According to r2SCAN, a (102) slab of orthorhombic CaPtP (Pmc2_1) (top layer Pt, then CaPt) has a work function of 3.7 eV.